amorphous In-Ga-O with In:Ga = 1:2, Ga atom (bonded to 4 O; to 5 O without the defect; 2.34 Å from the defect) at an O vacancy holding one H (charge -1; as H on metal; the missing O was bonded to 2 In and 2 Ga; nearest metals In at 1.8 Å, Ga at 2.0 Å, In at 2.1 Å, Ga at 2.5 Å and Ga at 3.7 Å) | HSE06 on r²SCAN geometries (remark: such values missed their lab check; a learned potential made the glass; metals trap two of the electrons, and in HSE06 such forms are almost never as stable as charge +1) | ⁷¹Ga quadrupole coupling constant (C_Q): 22.2 MHz
a-InGaZnO₄ (6.9 OH/nm²), band of the Ga-O stretch of OH bonded to Ga (one mode per cell) at the reacting site before the step O-SnMe3* + H2O → O-SnMe2(OH)* + CH4 (earlier: SnMe4 binds at O-H and loses Me as CH4), 1.2 nm² cell | PBEsol (remark: not checked against measurements; one small patch, and a learned potential made the glass) | IR intensity per cell with the field normal to the surface: 11 km/mol
phosphorus interstitial in amorphous ZrB₂, relaxed from the largest voids, mean over sites | r2SCAN (remark: not checked against measurements; a learned potential made the glass) | solution energy with respect to elemental bulk P: 0.03 eV
P42/nmc-phase ZrO₂ whose cation sites are 6.25% Ca and whose O sites are 3.12% vacant, the vacancies compensating the dopant, clamped to the polar phase's (111) plane at 0% biaxial strain, in its own lowest orientation, one quasi-random Zr30Ca2O62 cell | r2SCAN (remark: not checked against measurements; the tetragonal cell is distorted, and is tetragonal only on average) | average ion-clamped dielectric constant ε∞: 4.92
magnesia, vacancy–Sc defect pair (V_O–Sc_Mg), in its lowest form at each charge | DD-r²SCAN (remark: the supercell may bias an open shell's anisotropy; not checked against measurements) | lower bound over defect orientations of the formation energy change per unit tensile biaxial strain in the (001) plane, defect charge 0: -151 meV/% | largest (most positive or least negative) strain derivative of the formation energy among defect orientations, (001) biaxial tension, q = 0: -78 meV/% | minimum ∂E_form/∂ε over orientations, uniaxial tension along [110] with lateral relaxation, charge state 0: -71 meV/% | strain derivative of the defect formation energy for uniaxial stress along [110] (tensile strain positive), charge state 0, maximum over defect orientations: -37 meV/%
otherwise H-covered Si0.25Ge0.75(001)-2×1, band of the antisymmetric B-H stretch of BH2 bonded to two Si (one mode per cell) at the reacting site after the step B2H6(g) → BH3* + BH3(g) (at the two atoms of one dimer (bare Si and bare Si)), 2.5 nm² cell | r²SCAN+rVV10 (remark: the product may have lower forms) | average length of the bonds undergoing the stretching vibration: 1.199 Å | Cartesian force constant of the bonded pair projected onto the bond axis: 21.1 eV/Å²
gaseous VCl3(NiPr2), name: trichloro(diisopropylamido)vanadium | binary-encounter-Bethe (BEB) theory on Hartree-Fock orbitals with an ωB97M-V threshold (remark: not checked against measurements; its ionization threshold is unsure) | total electron impact ionisation cross-section at 10 eV: 0.235 Å² | total electron impact ionisation cross-section at 12 eV: 0.685 Å² | total electron impact ionisation cross-section at 15 eV: 3.12 Å² | total electron impact ionisation cross-section at 20 eV: 9.21 Å² | total electron impact ionisation cross-section at 30 eV: 18.4 Å² | total electron impact ionisation cross-section at 50 eV: 26.5 Å²
monoclinic hafnium dioxide (space group P2₁/c), Ta–C defect pair (Ta_Hf–C_O), charge -1, on the O site with 4 Hf at 2.14 to 2.25 Å, atom: Ta with 1 C at 1.96 Å and 6 O at 2.02 to 2.28 Å, part of the defect | PBEsol ΔSCF on r²SCAN geometries (remark: such values missed their lab check, which had only other elements; the frozen core may make Ta's shifts 10 to 20% too large) | ΔEB(Ta 4f) relative to Ta_Hf (q = +1): -1.96 eV
amorphous In-Zn-O with In:Zn = 2:1, H atom (neighbours In at 1.78 Å (which has 4 O), In at 2.02 Å (5 O); nearest O at 2.70 and 2.85 Å) at an O vacancy holding one H (charge +1; as H on metal; the missing O was bonded to 3 In; nearest metals In at 2.0 Å, In at 2.3 Å, In at 3.4 Å, In at 3.6 Å and In at 3.8 Å) | HSE06 on r²SCAN geometries (remark: such values missed their lab check, which had only other elements; a learned potential made the glass) | ²H QCC (C_Q): 0.058 MHz | electric field gradient asymmetry parameter: 0.35
4H-silicon carbide, Ga–C defect pair (Ga_Si–C_Si), 4H polytype, charge -1, on the Si site with 4 C at 1.89 to 1.90 Å and the Si site with 4 C at 1.88 to 1.89 Å, atom: C with 3 Si at 1.83 to 1.84 Å and 1 Ga at 1.98 Å, 2.0 Å from the defect | HSE06 ΔSCF on r²SCAN geometries (remark: such values missed their lab check) | ΔEB(C 1s) relative to the same site in the perfect lattice: -1.08 eV | C 1s binding energy minus its site-averaged value in the defect-free lattice: -1.05 eV
amorphous In-Ga-O with In:Ga = 1:1, Ga atom (bonded to 4 O; 3.30 Å from the defect) at interstitial H (charge -1; as H on metal; nearest metals Ga at 1.5 Å, In at 2.3 Å, Ga at 3.2 Å, In at 3.3 Å and Ga at 3.3 Å) | HSE06 on r²SCAN geometries (remark: such values missed their lab check; a learned potential made the glass; usually not the lowest form at this charge) | ⁷¹Ga quadrupole coupling constant (C_Q): 12.3 MHz
subsurface interstitial B under the Si-terminated hexagonal MoSi2(10-11) surface, 1.4 B atoms/nm², most stable site up to 2.15 Å deep | r²SCAN+rVV10 on rescaled rev-vdW-DF2 geometries (remark: the same calculation in rev-vdW-DF2 missed its lab check on pure metals) | ΔE_abs for BH₃(g) → B(abs) + 3/2 H₂(g) (negative if exothermic): -0.44 eV | E_rel with respect to B_ads: 0.48 eV